First-principles data

## HfNbB3 [Cmcm]
DFT (PBEsol) results
V/N: 10.3 Å3/atom

## beta-diniobium carbide
DFT (PBEsol) results
V/N: 13.8 Å3/atom

## hexagonal SrPt₃Cu₂ [P6/mmm, no. 191]
r2SCAN+rVV10 results
V/N: 17.2 Å3/atom

## MgHf4N5 [I4/m]
r2SCAN+rVV10 results
V/N: 11.3 Å3/atom